First-principles data

At the HSE06 on r2SCAN+rVV10 geometries level, the Ta_Hf/N_O co-doping pair at the 180° DW on (100) of polar orthorhombic HfO2, space group Pca21 (with the tetragonal pattern reversed and the polar layers in register, charge 0, defect at (0, 0, 0) and (0.25, -0.25, 0.25) of the non-polar parent's cell, 3-fold O site, one defect per 51 Å² of wall) (remark: not checked against measurements) shows an absolute difference in defect energy between the two domains of 0.002 eV.

According to PBEsol on r2SCAN+rVV10 geometries, a vacancy of O at the 180° domain wall on (010) in polar orthorhombic (Pca21) HfO2 (with the tetragonal pattern kept and the polar layers in register, at -2% biaxial strain across the polar axis, charge +2, defect at (0.25, 0.75, 0.25) of the non-polar parent's cell, 3-fold O site, one defect per 52 Å² of wall) (remark: not checked against measurements; the two domains differ here, though by symmetry they shouldn't; the periodic cell distorts the wall's potential step; uncorrected for its images' field, which can attract the wall) has an absolute difference in defect energy between the two domains of 0.053 eV.

At the HSE06 on r2SCAN+rVV10 geometries level, the Al_Hf–V_O defect pair at a 90° head-to-tail domain wall on the (011) plane of ferroelectric HfO2 (Pca21) (a twin that exchanges b and c, by the operation (a,c,b), charge +1, defect at (0.5, 0, 0.5) and (0.25, -0.25, 0.75) of the non-polar parent's cell, 3-fold O site, one defect per 74 Å² of wall) (remark: not checked against measurements; the periodic cell distorts the wall's potential step; uncorrected for its images' field, which can attract the wall) shows an absolute difference in defect energy between the two domains of 0.926 eV.

According to r2SCAN on r2SCAN+rVV10 geometries, paired Gd_Hf and V_O at the 180° DW on (100) in o-Hf0.5Zr0.5O2 (Pca2_1) (with the tetragonal pattern reversed and the polar layers in register, cations ordered in planes that alternate along c, charge +1, defect at (0, 0, 0) and (0.25, -0.25, 0.25) of the non-polar parent's cell, 3-fold O site, one defect per 51 Å² of wall) (remark: not checked against measurements; uncorrected for its images' field, which can attract the wall) has an absolute difference in defect energy between the two domains of 0.007 eV.